DFT results

When the (100) surface of Au3In5Sb [Imm2] (9.3 Å film) is calculated with GAM, the work function is 4.10 eV.
When a (110) slab of HfTe4 [P4/mcc, no. 124] (18.4 Å thick film) is calculated with DFT-r2SCAN, the work function is 4.53 eV.
We ran DFT-PBEsol on an aluminum substitutional on platinum in a sheet of PtSe2 (site fraction 1/12) and found that its work function is 5.71 eV.
We ran DFT-PBEsol on the (110) surface of MgRuCoSi [F-43m] (8.2 Å film) and found that its work function is 4.22 eV.
We ran DFT (LDA) on a (100) slab of PdF4 [Fdd2, no. 43] (11.5 Å thick film) and found that its work function is 8.90 eV.
We ran DFT (LDA) on the (11-20) surface of Sr2MgZn [R3m] (9.5 Å film) and found that its work function is 3.05 eV.
When a (100) slab of Zn4RuSc2 [P4/nmm, no. 129] (13.4 Å thick film) is calculated with DFT-HSE06, the work function is 3.97 eV.
When a (010) slab of Ga2Zn2Au7 [Imm2, no. 44] (6.2 Å thick film) is calculated with HISS (remark: doubtful: the k-mesh, or the interpolation on it, may be too coarse), the work function is 4.56 eV.